Simulation summary

Crystal, Symmetry, Case, Theory, Result, experimental value
rhodium triarsenide, "Im3̄, No. 204", -, r2SCAN, shear modulus of elasticity 84 GPa; elastic modulus (E) 207 GPa, -
Ti₂HfS₆, "P3̄1m, No. 162", -, "r2SCAN+rVV10, Reuss's bound at 300 K", Reuss bulk modulus KR at 300 K (r2SCAN) 27.0 GPa, -
AlMgCaNaSi₄O₁₂, "C2, No. 5", -, diffusion Monte Carlo on cohesion (with LDA's fixed nodes), DMC atomization energy per atom 6.17 eV atom⁻¹, -
Cd₄TeSe₃, "Pmm2, No. 25", -, r2SCAN+rVV10, ΔHf -0.67 eV atom⁻¹, -
Be₃ZnO₄, "I4̄2m, No. 121", -, AFQMC on cohesion (against r2SCAN), ΔE_coh (AFQMC − DFT) -0.09 eV atom⁻¹, -
MnCrTi₂, "Fm3̄m, No. 225", (110) surface, r2SCAN, E_surf 2.14 J/m^2, -
Cr₂Se₂S, "Pna2₁, No. 33", (110) surface, r2SCAN+rVV10, E_surf 1.01 J/m^2, -
WAlO₄, "I4₁md, No. 109", -, r2SCAN, calculated density 7.58 g cm⁻³; atomization energy per atom 6.44 eV atom⁻¹, WAlO4 (C2/m): density 7.69 g/cm³ (single crystal)